{"formula": "3C-SiC (F-43m) with In on 0.926% of the Si sites (4.5×10²⁰ cm⁻³)", "case": "periodic array of neutral dopants, at the undoped r2SCAN lattice, no spin-orbit coupling", "xc": "TASK on r2SCAN geometries", "remark": "not checked against measurements; its carriers are neither clearly free nor bound; the valence band edge is ill-defined", "computed E_min − E_V for the minority-spin impurity band in the band gap [eV]": 0.02, "fraction of the minority-spin in-gap impurity band localized on In [%]": 9}